First-principles data

Crystal; Space group; Case; Functional; Remark; Substitutional energy [eV]
Ag5InSn; C2/c; Al substituting for In, 1 in 4; MACE-MPA-0 (machine-learned potential); -; -0.03
A15 PdV3; -; Si incorporated on the vanadium sublattice (Si(V)), 1 in 24; PET-OMat-S (machine-learned potential); -; -0.75
In3Te3Y10; P-62m, hexagonal; Se incorporated on the Te sublattice (SeTe), 1 in 6; PBEsol; -; -0.30
MnAl6; Cmcm; In substituting for Mn, 1 in 4; r2SCAN; -; 3.27
In7NP6; Cm, monoclinic; Ge incorporated on the In sublattice (GeIn) (site 3 of 7), 1 in 21; PBEsol; -; 0.67
Hf6NiTe2; P31m, trigonal; Se incorporated on the Te sublattice (SeTe), 1 in 6; AM05; doubtful: it includes the strain energy of another functional's geometry; -0.56
Ge2Ir2LaMg; P-3m1, trigonal; Ca incorporated on the La sublattice (CaLa), 1 in 6; HSE06; -; 1.11
AsGa2In4Sb5; P3m1, trigonal; Sn incorporated on the In sublattice (SnIn) (site 2 of 4), 1 in 12; MACE-MPA-0 (machine-learned potential); -; 0.47
L12 Rh3Ta; -; Mg incorporated on the Ta sublattice (MgTa), 1 in 8; optB88-vdW; doubtful: it includes the strain energy of another functional's geometry; 1.70
BBr2O3RbZn2; R32, rhombohedral; Hg incorporated on the Zn sublattice (HgZn), 1 in 8; LDA; doubtful: it includes the strain energy of another functional's geometry; 2.34
molybdenum oxytrichloride (MoOCl3); C2, monoclinic; P incorporated on the O sublattice (PO), 1 in 6; rVV10; -; 4.26
stannite Cu2GeMnSe4; -; Co incorporated on the Cu sublattice (CoCu), 1 in 8; MACE-MPA-0 (machine-learned potential); -; 0.75
AuCu2Zn; Pmm2; Ga substituting for Zn, 1 in 8; PBEsol; -; 0.02
α-germanium monoselenide; -; Cd incorporated on the Ge sublattice (CdGe), 1 in 16; LDA; doubtful: it includes the strain energy of another functional's geometry; 0.03
AgAl; Fd-3m, cubic; Ge incorporated on the Al sublattice (GeAl), 1 in 16; PET-OMat-S (machine-learned potential); -; 0.17
Ca6PdSb2; P-62m, hexagonal; As incorporated on the Sb sublattice (AsSb), 1 in 6; r2SCAN; -; -0.16